Simulation summary

Within DD-PBE0 on HSE06 geometries, the point defect Rh_Si in beta-SiC (3C polytype, charge 0, spin 1/2, about C3v symmetry, nucleus: C with 4 Si at 1.88 to 1.89 Å, 4.78 Å from the atom with the most spin, mean of 3 alike) is found to have an isotropic ¹³C hyperfine coupling constant of 21.4 MHz, a dipolar ¹³C hyperfine coupling constant T (A∥ = a_iso + 2T) of 1.04 MHz and a spin density integrated over the atom's Voronoi cell of 0.013 electrons.
Within DD-PBE0 on HSE06 geometries, the point defect Y_C in cubic diamond (C) (charge 0, spin 1/2, about Cs symmetry, nucleus: C with 3 C at 1.46 to 1.50 Å and 1 Y at 1.94 Å, with the most spin, mean of 2 alike) is found to have an isotropic ¹³C hyperfine coupling constant of 44.1 MHz, a dipolar ¹³C hyperfine coupling constant T (A∥ = a_iso + 2T) of 40.1 MHz and a spin density integrated over the atom's Voronoi cell of 0.308 electrons.